Computed values

amorphous SiO2 with 4.1 OH per nm², reaction O-H* + Ru(cymene)(chd) → O-Ru(cymene)(chd·H)* (Ru(cymene)(chd) = (1,3-cyclohexadiene)(p-cymene)ruthenium) at a full inhibitor layer of acetic acid (bound by AcOH + OH* → C2H3O2* + H2O; 3.4 per nm²), less one molecule per cell,, 1.45 nm² cell, gas at 10 Pa by transition-state theory on optB88-vdW//r2SCAN+rVV10 (remark: not checked against measurements; an unconfirmed saddle; one patch of a glass that a learned potential made; the slab has a lower form; with estimated vibrations) -> Arrhenius activation energy of the reaction from the adsorbed state (250 °C) 0.53 eV, log10 of the rate constant of the reaction from the adsorbed state in s⁻¹ (250 °C) 7.4, log10 of the forward rate per site in s⁻¹, ignoring the reverse reaction (250 °C) 2.1
HF-mediated Si–O bond scission in the SiO2 model cluster Si(OH)3-OSi(OH)F2 in water, 3 further explicit waters, etchant at 1 mol/L, associative path by LC-ωPBE-D3(BJ)/SMD//B3LYP-D4 (remark: this method missed its lab check) -> Gibbs energy of the reactant complex relative to the separated reactants (25 °C) 9.7 kJ/mol, Gibbs energy of the first transition state relative to the separated reactants (Si-F forms and 2 H transfers, 25 °C) 39.7 kJ/mol, Gibbs energy of the intermediate relative to the separated reactants (adduct, 25 °C) 24.6 kJ/mol, Gibbs energy of the second transition state relative to the separated reactants (Si-O breaks and H transfer, 25 °C) 38.7 kJ/mol, Gibbs energy of the product complex relative to the separated reactants (25 °C) 5.3 kJ/mol
Zn(C2H5)2_ads + MoF5_ads → Zn(C2H5)2F_ads + MoF4_ads over Mo(110) by harmonic transition-state theory on r2SCAN+rVV10//rev-vdW-DF2 (remark: the same calculation in rev-vdW-DF2 missed its lab check on barriers; no saddle, as the path falls straight to the products) -> log10 of the forward rate constant in s⁻¹ (200 °C, per site at unit coverages) 12.3, log10 of the forward rate constant in s⁻¹ (300 °C, per site at unit coverages) 12.2, log10 of the forward rate constant in s⁻¹ (400 °C, per site at unit coverages) 12.2
amorphous HfO2 surface bearing 6.7 OH groups per nm², (cyclopentadienyl)tris(dimethylamido)hafnium adsorbed on a full inhibitor layer of CF3COOH (bound by CF3COOH + OH* → C2O2F3* + H2O; 4.2 per nm²), 1.19 nm² cell by transition-state theory on optB88-vdW//r2SCAN+rVV10 (remark: not checked against measurements; one patch of a glass that a learned potential made; with estimated vibrations) -> Arrhenius activation energy of molecular desorption (250 °C) 0.88 eV, log10 of the rate constant of molecular desorption in s⁻¹ (150 °C) 8.6, log10 of the rate constant of molecular desorption in s⁻¹ (250 °C) 10.6, log10 of the rate constant of molecular desorption in s⁻¹ (350 °C) 12.0